Simulation summary

compound; case; method; remark; result
unsupported (0001) slab of corundum-type α-Al₂O₃ (space group R3̄c) containing 7 cation layers; Miller indices for a 4.8 × 4.8 × 13.0 Å cell, 2×2 supercell, unpassivated, 1 Ga_Al per 78 Å² cell, dopants in the central layers; r²SCAN+rVV10; not checked against measurements; "mean Δ bond vector, doped vs undoped, cation layer 1 from the surface, symmetrized over both faces 0.00 Å; mean Δ bond vector, doped vs undoped, cation layer 2 from the surface, symmetrized over both faces 0.01 Å; mean Δ bond vector, doped vs undoped, cation layer 3 from the surface, symmetrized over both faces 0.01 Å; mean Δ bond vector, doped vs undoped, cation layer 4 from the surface, symmetrized over both faces 0.02 Å"
free-standing (001) slab of polar orthorhombic (Pca21) ZrO₂ with 6 cation layers; polar axis along c, 1×2 supercell (53 Å²) with 2 OH⁻ adsorbed on the positive surface and 2 H⁺ on the negative, 1 Hf substituting for Zr in the negative surface's outermost cation layer; r²SCAN+rVV10; not checked against measurements; "mean bond-vector displacement upon doping in cation plane 1, counted from the positive polarization face 0.00 Å; mean bond-vector displacement upon doping in cation plane 2, counted from the positive polarization face 0.00 Å; mean bond-vector displacement upon doping in cation plane 3, counted from the positive polarization face 0.00 Å; mean bond-vector displacement upon doping in cation plane 4, counted from the positive polarization face 0.00 Å; mean bond-vector displacement upon doping in cation plane 5, counted from the positive polarization face 0.01 Å; mean bond-vector displacement upon doping in cation plane 6, counted from the positive polarization face 0.03 Å"